Calculated properties

* unmodified RuAl (110) surface, ordered monolayer of the phosphonic acid C12H24F3O3P (R-PO(OH)2 → RPO3H* + ½ H2, R = 12,12,12-trifluorododecyl), 3.19 molecules per nm², 2 per cell: BEEF-vdW on rev-vdW-DF2 geometries (remark: this kind of calculation missed its lab check; r2SCAN+rVV10's magnetism here may be an artefact; such changes were mostly too negative) work function change upon coating -0.66 eV
* reaction WOF4(g) + 2 HCHO(g) → W(s) + CO2(g) + CO(g) + 4 HF(g): r2SCAN+rVV10//rev-vdW-DF2 (remark: this method missed its lab check, putting depositions too far uphill) reaction energy (electronic) 2.26 eV, reaction free energy ΔG(T = 200 °C, pi = 1 bar for each gas) 0.39 eV, reaction free energy ΔG(T = 300 °C, pi = 1 bar for each gas) 0.00 eV, reaction free energy ΔG(T = 400 °C, pi = 1 bar for each gas) -0.38 eV
* bixbyite indium oxide, Sn dopant on an In site paired with a Zn dopant on an In site, in its lowest form at each charge: DFT-HSE06 (remark: not checked against measurements) algebraically smallest eigenvalue of Pij, the elastic dipole tensor, in the 0 charge state (positive if the crystal expands) -7.9 eV, middle principal value of the elastic dipole tensor Pij at q = 0 (positive = expands the crystal) -6.1 eV, largest eigenvalue of the defect force-dipole tensor at charge 0 (positive when the defect expands the lattice) -4.8 eV
* the reaction CO2* → CO* + O* on Ir(211) precovered with 7.3 CO per nm², 1.09 nm² cell: r2SCAN+rVV10//rev-vdW-DF2 (remark: the same calculation in rev-vdW-DF2 missed its lab check on clean surfaces' barriers; the layer rearranges into a higher form than its reference, and a lower one may exist; the layer has a lower arrangement that the search missed; the barrier may be too high, as the path starts above the reactants' lowest state; counts from the reactant's rearranged layer) reverse reaction barrier with respect to separately adsorbed products 1.55 eV
* short-circuited Ir(001)/PbZr₀.₅Ti₀.₅O₃(001)/Ir(001) capacitor with a tetragonal P4mm film, 17 cation planes thick, ending in PbO, ordered alloy, fcc Ir strained to fit the film, abrupt single-domain model: r2SCAN+rVV10 (remark: the same calculation in HSE06 missed its lab check) Schottky barrier for electrons ΦBn (P away from the contact) 1.40 eV, Φn (P pointing toward the interface) 1.51 eV, hole Schottky barrier height with polarization pointing away from the interface 1.40 eV, hole SBH at the interface on the head side of the polarization vector 1.29 eV
* amorphous Ga-Zn oxide (Ga:Zn = 1:2), O atom (bonded to 1 Ga and 3 Zn at 1.81 to 2.10 Å), defect-free, quenched sample 3: HSE06 on r2SCAN geometries (remark: such values missed their lab check; a learned potential made the glass) NQCC C_Q for ¹⁷O 3.43 MHz
* polar orthorhombic (Pca21) HfO₂ with Y on 6.25% of the cation sites and compensating vacancies on 1.56% of the O sites, clamped to the polar phase's (001) plane at +1% biaxial strain, in its own lowest orientation, one quasi-random Hf30Y2O63 cell: r2SCAN+rVV10 cell volume divided by the number of cation sites 33.74 Å3, mean in-plane stress (tensile positive) 2.4 GPa
* alpha-alumina, Be dopant on an Al site, net spin 2 μB at charge +1 and 1 μB at charge 0: DD-r2SCAN E(+1/0) - E_VBM 1.90 eV, E_CBM - E(+1/0) 8.25 eV